DFT results

r2SCAN + dilute-defect thermodynamics predicts that TiSi (No. 62) (0.2 at.% Ti-rich) (remark: this method missed its lab check on diffusion in compounds; a lower path may exist) has a Q_eff ∥ c (300 °C, Si antisite-vacancy pair, formation + migration) of 13.32 eV.